Simulation summary

Calculations on ruthenium substituting for silicon in 4H-carborundum [P6$_3$mc] (polytype 4H, h site of the Si sublattice, defect charge +1, spin moment 1 μ$_B$) with r²SCAN (remark: rough, as its electronic state depends on the k-points; sensitive to a small gap between the defect's levels) yield a minimum principal value of the onsite force-constant tensor Φ$_{ii}$ of the ruthenium atom of 19.7 eV/Å², a middle eigenvalue of the on-site force-constant matrix of Ru of 20.2 eV/Å² and an on-site force constant of Ru along the stiffest direction of 28.4 eV/Å².